Computed values

Cd₃Sc₃As₃Se₂S (Cm, monoclinic) | HSE06 hybrid DFT | calculated bandgap energy: 2.39 eV
Pb4SSe2Te (R3m) | r2SCAN meta-GGA | calculated bandgap energy: 0.77 eV
gamma-indium monoselenide (R3m, rhombohedral), [11̄00] axis strained by -3%, remaining dimensions unchanged | GW (G0W0 from HSE06) | calculated bandgap energy: 1.82 eV [measured: unstrained InSe (rhombohedral, R3m): band gap = 1.32 eV (indirect)]
PdPtIn₂ (Fm3̄m, cubic), fixed PdNiIn₂ cell | HSE06 hybrid DFT | calculated bandgap energy: 0.00 eV
Mg₂CdZnSe₄ (I4̄2m, tetragonal) | HSE06 hybrid DFT | calculated bandgap energy: 2.67 eV
Hf₂SSeTe₂ (P3m1, trigonal) | M11-L | calculated bandgap energy: 0.00 eV
SbTe₅ (P2/m, monoclinic), +3% equibiaxial strain in (001), other strain components zero | HSE06 hybrid DFT | calculated bandgap energy: 0.00 eV
RuNi₂Ge₃ (P4/mmm, tetragonal) | AM05 | calculated bandgap energy: 0.00 eV
ZrSi₂C₃ (Imm2, orthorhombic), -3% uniaxial strain parallel to [010] | DFT (PBEsol) | calculated bandgap energy: 0.43 eV
FeAgO₄ (I4̄, tetragonal) | DFT (PBEsol) | calculated bandgap energy: 0.00 eV
Ca₃GaO (Pm3̄m, cubic), biaxially strained by +0.8% in the (001) plane | HSE06 hybrid DFT | calculated bandgap energy: 0.00 eV
Ti₂SnGeO₈ (Cmmm, orthorhombic) | evGW0@r2SCAN | calculated bandgap energy: 3.56 eV